formula; system; method; remark; result
amorphous HfO2 with 6.7 OH per nm²; "reaction HfCl4 → HfCl3* + Cl* at a full inhibitor layer of butanoic acid (bound by nPrCOOH + OH* → C4H7O2* + H2O; 5.0 per nm²), 1.19 nm² cell, gas at 10 Pa"; transition-state theory on optB88-vdW//r2SCAN+rVV10; "not checked against measurements; from a constrained structure, not a true saddle; in the adsorbed product the ligand only bridges to the surface; one patch of a glass that a learned potential made; other bonds change too; the inhibitors move aside, over an unknown barrier; the top may be a constrained point on the way into the layer; the top of the way in, as none of the reaction's own was located; with estimated vibrations"; log10 of the reverse rate constant in s⁻¹ (250 °C) -0.9
TiN(100) (clean surface); "reaction Ru(tmm)(CO)3 → Ru(tmm)(CO)2* + CO* (Ru(tmm)(CO)3 = tricarbonyl(trimethylenemethane)ruthenium) at a full inhibitor layer of pinacolborane (bound by HBpin → HBpin*; 2.2 per nm²), less one molecule per cell,, A = 1.78 nm² per cell"; r2SCAN+rVV10; "an unconfirmed saddle; its electronic state is in doubt; the inhibitors move aside, over an unknown barrier"; "reacting Ru-C distance at the transition state 2.57 Å; reacting C-Ti distance at the transition state 2.25 Å"